Within r2SCAN, substitutional Mo on the Ni site at the Σ3 (111)[1-10] symmetric tilt grain boundary of CsCl-type NiAl (substituting for Ni 2.6 Å from the boundary plane, one solute atom per 0.57 nm²) (remark: not checked against measurements) is found to have an impurity segregation energy with respect to a substitutional lattice site in bulk NiAl (negative if bound) of -0.39 eV. Si substituting for Al at the coincidence interface of NiAl(110) with Si-terminated 3C-SiC(111) (one solute atom per 1.16 nm², matched at 10:14 surface cells, rotated by 10.9°, SiC strained by 1.4% and -0.6%) was studied in PBEsol (remark: not checked against measurements; an idealized interface, with no sites tried inside the SiC), where its minimum segregation energy over all sites, relative to a substitutional site in bulk NiAl (negative if bound) equals -0.46 eV. Si substituting for Al at the coincidence interface of NiAl(110) with two sheets of graphene (one solute atom per 1.04 nm², matched at 9:20 surface cells, rotated by 30°, graphene strained by 0.8% and -1.2%) was studied in r2SCAN+rVV10 (remark: not checked against measurements; an idealized interface, with no sites tried inside the graphene), where its minimum segregation energy over all sites, relative to a substitutional site in bulk NiAl (negative if bound) equals -0.30 eV. S substituting for Al at the coincidence interface of NiAl(110) with bcc Ta(110) (one solute atom per 0.70 nm², matched at 2:3 surface cells, rotated by 0°, Ta strained by 0.1% and 0.1%) was studied in r2SCAN (remark: not checked against measurements; an idealized interface, with no sites tried inside the Ta; the solute relaxes over 1 Å off that site), where its minimum segregation energy over all sites, relative to a substitutional site in bulk NiAl (negative if bound) equals -1.79 eV. Within r2SCAN, Si replacing Al at the coincidence interface of NiAl(110) with O-terminated α-quartz SiO2(0001) (substituting on the most compressed Al site, one solute atom per 1.74 nm², matched at 15:8 surface cells, rotated by 30°, SiO2 strained by 2.9% and 0.8%) (remark: not checked against measurements; an idealized interface, with no sites tried inside the SiO2; the partner has distorted) is found to have an impurity segregation energy with respect to a substitutional lattice site in bulk NiAl (negative if bound) of 0.85 eV.